First-principles data

Formula  Symmetry  System  Theory  Remark  Result
amorphous In-Ga-Zn oxide (In:Ga:Zn = 3:1:2)  -  O atom (neighbours Ga at 1.85 Å (which has 4 O), Zn at 1.96 Å (3 O), In at 2.06 Å (5 O), Zn at 2.43 Å (6 O); 2.9 Å from the defect) at an O vacancy holding two H (charge 0; as two H on metals; the missing O was bonded to 1 In and 2 Zn; nearest metals Zn at 2.0 Å, In at 2.0 Å, Zn at 2.3 Å, In at 3.2 Å and Ga at 3.5 Å)  r2SCAN ΔSCF  not checked against measurements; a learned potential made the glass  ΔE_B(O 1s) with respect to the pristine-film O average 0.48 eV
clean InAs(111)B-2×2  -  reaction AsH2C(CH3)3(g) → AsHC(CH3)3* + H* (dissociative adsorption) at two atoms of one trimer (bare As and bare As), 1.92 nm² cell  transition-state theory on r2SCAN+rVV10  this method missed its lab check on barriers  log10 of the surface reaction rate constant in s⁻¹, starting from the adsorbed state, at 400 °C -0.8; log10 of the surface reaction rate constant in s⁻¹, starting from the adsorbed state, at 550 °C 1.7; log10 of the surface reaction rate constant in s⁻¹, starting from the adsorbed state, at 700 °C 3.4
reaction Ru(C2H5)Cp(CO)2* + O* → Ru(C2H5)(CO)2* + cyclo[CH(O)CHCHCHCH]* on Ru(10-11)  -  -  harmonic transition-state theory on RPBE//rev-vdW-DF2  the saddle is only one stage's, and another may be higher; the barrier may be far too high, as the path may not begin at the reactant's lowest pose; DFT didn't follow the whole path  base-10 logarithm of the per-site forward rate constant in s⁻¹ at 200 °C and unit coverages -3.2; base-10 logarithm of the per-site forward rate constant in s⁻¹ at 300 °C and unit coverages -0.4; base-10 logarithm of the per-site forward rate constant in s⁻¹ at 400 °C and unit coverages 1.6; log10 of the backward rate constant in site⁻¹ s⁻¹ at 300 °C and unit coverages -2.6
hydroxylated monoclinic HfO2 (001) facet with 7.6 μ-OH groups per nm²  -  adsorbed atomic O, adsorption density 0.95 nm⁻²  r2SCAN on r2SCAN+rVV10 geometries  -  vacuum-level shift upon adsorption (vs. the adsorbate-free surface) 0.12 eV
reaction SiH3N(CH3)2* → N(CH3)2* + SiH3* on the Co/Si termination of CoSi(100) precovered by CH2CHCH2 at 3.4 per nm²  -  periodic surface cell of 1.17 square nanometres  harmonic transition-state theory on rev-vdW-DF2  this method missed its lab check on clean surfaces' barriers; an adsorbed state may be short-lived; it may split as it lands; the layer rearranges into a higher form than its reference, and a lower one may exist; only an estimate, as no saddle converged; may be too fast, as any rise to the separated fragments isn't counted  200 °C forward rate constant, log10(k/s⁻¹) -3.8; 300 °C forward rate constant, log10(k/s⁻¹) -1.0; 400 °C forward rate constant, log10(k/s⁻¹) 0.9
beta-Ga2O3  C2/m, monoclinic  (Fe_{Ga} + Li_{Ga}) complex, charge -2, spin 5/2, on the Ga site with 6 O at a mean 2.00 Å and the Ga site with 6 O at a mean 2.00 Å, about C1 symmetry, nucleus: Ga with 4 O at 1.79 to 1.88 Å, 3.23 Å from the atom with the most spin  PBEsol on HSE06 geometries  -  ⁶⁹Ga nuclear quadrupole coupling eQV_zz/h -21.1 MHz; site spin magnetisation (Voronoi-cell integration) 0.018 electrons
[Fe(C2H3O2)2(H2O)4]⁰(aq)  -  octahedral, quintet, ligand bound by 2 carboxyl O; ligand, in any protonation state: acetate  ωB97M-V/SMD//B3LYP-D4 with 12 explicit outer waters  -  net intrinsic atomic orbital charge of the outer-sphere water molecules 0.08 e
TiN(111), with a full layer of O in the places of the next N, and H on one O in three  -  C atom (in C8H27HfN4; bonded to 3 H and N; one of 8 alike) of reacted Hf(NMe2)4 (turned into C8H27HfN4 (with H3 from the slab, on O)), coverage 0.62 per nm²  r2SCAN ΔSCF on r2SCAN+rVV10 geometries  not checked against measurements; an idealized termination; other products may be lower  initial-state part of the C 1s shift (relative to C bonded to 3 H and N in gaseous Hf(NMe2)4, a mean over 8 such atoms, after adding the adsorbate-free surface's work function) 1.44 eV
α-cristobalite SiO2(101) surface with 4.9 single silanols/nm²  -  etch step (*O)3Si(CH3) + HF(g) + H2O(g) → (*O)3SiF + CH4(g) + H2O(g) (HF replacing CH3, with H2O as the proton's relay), lateral cell size: 1.63 nm²  HSE06-D3(BJ)//r2SCAN+rVV10 with a CCSD(T) cluster correction  not checked against measurements  combined adsorption energy E_ads of both molecules in the pre-reaction complex (negative if favourable) -1.20 eV
GaP  F-43m  Si on Ga's site at the P core of the 90° Shockley partial, Burgers vector 1/6⟨112⟩, line along ⟨110⟩, glide plane (111), core structure: glide set, with the double-period reconstruction, one defect per 15.4 Å of line  DFT (r2SCAN)  -  nearest-neighbour distance of Si in the bulk, charge state +1 2.29 angstrom; net charge on the silicon atom from Löwdin population analysis, for the bulk defect with total charge +1 0.47 e
amorphous oxide of In and Ga in the atomic ratio 1:2  -  O atom (bonded to 3 In; 3.39 Å from the defect) at an O vacancy (charge +2; the missing O was bonded to 3 In and 1 Ga; nearest metals In at 2.3 Å, In at 2.3 Å, Ga at 2.5 Å, In at 2.9 Å and Ga at 3.6 Å)  DFT (r2SCAN)  not checked against measurements; a learned potential made the glass; includes a lasting rearrangement of the glass; without the cell's charged background, about 0.2 eV higher per unit of positive charge; with the core hole its sign may differ  O 1s XPS binding energy shift (initial-state approximation) referenced to the mean of all O sites in the defect-free film 0.11 eV; ΔE_B(O 1s, initial state) with respect to the same site in the defect-free cell 0.15 eV
rutile SnO2  P42/mnm, tetragonal  point defect Tc_{Sn}, charge +1, spin 1, about C2h symmetry, nucleus: Tc with 6 O at 1.94 to 1.99 Å, part of the defect and with the most spin  DD-PBE0 on HSE06 geometries  not checked against measurements  e²qQ/h of ⁹⁹Tc 50.5 MHz